Calculated properties

With r²SCAN, we obtain for an O atom (bonded to 2 Ga and 1 Zn; 3.09 Å from the defect) at an O vacancy holding one H (charge +1; as H on metal; the missing O was bonded to 2 In, 1 Ga and 1 Zn; nearest metals Ga at 1.8 Å, Zn at 2.2 Å, In at 2.6 Å, In at 2.8 Å and Ga at 3.3 Å) in InGaZnO4 quenched into the amorphous state at 270 K ps⁻¹ (remark: such values missed their lab check; a learned potential made the glass) a quadrupole coupling C_Q of ¹⁷O of 5.20 MHz and a field-gradient asymmetry η of 0.45.
Calculations on C at a (20-21)[1-210] STGB in hcp Ru (at interstitial sites, 1.39 atoms nm⁻² of solute) with LAK + Landauer transport (remark: the same calculation in r2SCAN missed its lab check on pure metals' clean boundaries; may not be converged) yield a specific resistance added to the clean boundary's of -0.034 fΩ m², a specific resistance of 0.432 fΩ m², a mean electron reflection probability of 39.4 % and a Landauer conductance per area of 0.9119 ×10¹⁵ S/m².
Calculations on the etch step (*Si)2(*SiH)Si(NH2) + HBr(g) → (*Si)2SiBr(NH2) + *SiH2 (HBr breaking the Si-Si dimer bond) on (100)-oriented silicon (2×1 surface, 1 NH2 + 1 H on each dimer, all NH2 on one side of the dimer row) (1.18 nm² surface cell) with r2SCAN+rVV10 yield a length of the new Si-Br bond in the product of 2.29 Å and a length of the new Si-H bond in the product of 1.48 Å.
With r2SCAN+rVV10, we obtain for the etch step (*O)3Hf(OH) + HF(g) + H2O(g) → (*O)3HfF + H2O(g) + H2O(g) (HF replacing OH, with H2O as the proton's relay; Hf in place of the reacting Si atom) on α-cristobalite SiO2(101) with 4.9 single silanols per nm² (1.63 nm² cell) (remark: a lower adsorbed state, with the proton already passed, may exist) a zero-point correction to the co-adsorption energy of both molecules before reaction of 0.22 eV.